DFT results

HSE06 on r2SCAN geometries (VASP) gives the Cu interstitial at an extrinsic (111) SF in Ge (germanium) [Fd-3m] (charge +1, relative to its lowest site in the bulk) (remark: not checked against measurements) a relative energy of the site adjacent to 6 germanium atoms at a distance of 1.7 Å from the middle of the fault of -0.062 eV.

r2SCAN (VASP) gives substitutional Mo solute on the Al site at a coherent (111) twin boundary in Al (aluminium) [Fm-3m] (relative to its site in the bulk) (remark: not checked against measurements; the reference site may not be converged) a segregation energy in a hexagonally stacked layer 0.0 Å from the fault centre of -0.057 eV, an E_seg (cubic stacking, 2.3 Å from the fault midplane) of 0.196 eV, an E_seg (cubic stacking, 4.6 Å from the fault midplane) of 0.037 eV and an E_seg (cubic stacking, 6.9 Å from the fault midplane) of 0.066 eV.

PBEsol on rescaled r2SCAN geometries (VASP) gives substitutional Sn on the Si site at the (4,4) quadruple Shockley stacking fault on the (0001) plane in SiC (carborundum) [P63mc] (4H polytype, Zhdanov numbers counted towards the Si face, charge 0, relative to its hexagonal site in the bulk) (remark: not checked against measurements) a segregation energy E_seg (negative if favourable) in locally hexagonal stacking, 0.9 Å from the fault centre on the anion-face side of -0.003 eV and a segregation energy in a cubic-stacked layer 1.6 Å from the fault centre towards the cation face of 0.046 eV.

HSE06 on r2SCAN geometries (VASP) gives substitutional Ge on the Si site at the (111) intrinsic stacking fault in Si (elemental silicon) [Fd-3m] (charge 0, relative to its site in the bulk) (remark: not checked against measurements) a segregation energy in a hexagonally stacked layer 0.4 Å from the fault centre of -0.010 eV and a segregation energy in a hexagonally stacked layer 2.8 Å from the fault centre of -0.012 eV.

HSE06 on r2SCAN geometries (VASP) gives substitutional Sc solute on the Ga site at a coherent (111) twin boundary in GaAs (gallium monoarsenide) [F-43m] (a rotation twin, charge 0, relative to its site in the bulk) (remark: not checked against measurements) a segregation energy E_seg (negative if favourable) in locally hexagonal stacking, 1.2 Å from the fault centre on the anion-face side of -0.053 eV and a segregation energy in a cubic-stacked layer 2.0 Å from the fault centre towards the cation face of -0.058 eV.

PBEsol on rescaled r2SCAN geometries (VASP) predicts that substitutional Sn on the Ga site at the (111) intrinsic stacking fault in GaP (gallium monophosphide) [F-43m] (charge +1, relative to its site in the bulk on the polar fault's lower-energy side) (remark: not checked against measurements; uncertain by about 0.005 eV from the potential step across the fault) has a site energy at 0.4 Å from the fault center toward the cation face (hexagonal stacking) of -0.031 eV and a segregation energy E_seg (negative if favourable) in locally hexagonal stacking, 2.8 Å from the fault centre on the anion-face side of -0.020 eV.